DFT (PBEsol) gives HfMoO₅ [Cm, #8] (Cm configuration, 71% heteroatomic pairs) a largest normal-mode wavenumber at the simulation cell's Brillouin-zone center of 949.9 cm-1 and a configurational energy (Pm ordering taken as zero) of -35.05 meV/atom.
PBE+U predicts that EuNi₇In₆ [Ibam, #72] has a largest atomic spin magnetic moment of 6.730 μB.